Computed values

MoPt2Si3 (space group Pmc21), Cu substituting for Pt (10-fold site), 1 in 8 by r2SCAN -> density of states within about 0.4 eV of the Fermi level 0.242 states/eV per atom